methylated amorphous SiO2 (a model of SiOCH), with 2.8 Si-CH3 and 1.4 OH per nm², bis(cyclopentadienyl)ruthenium adsorbed on a full inhibitor layer of bis(dimethylamino)dimethylsilane (bound by SiMe2(NMe2)2 + H* → SiC4H12N* + C2H7N; 0.7 per nm²), 1.45 nm² cell; r2SCAN+rVV10 (remark: one patch of a glass that a learned potential made; the slab may have a lower form); minimum H(molecule)–O(surface) distance: 2.43 angstrom; z-position of the precursor Ru relative to the top heavy atom of the undisturbed layer: 0.3 angstrom; adsorbate net charge from Bader analysis: 0.00 e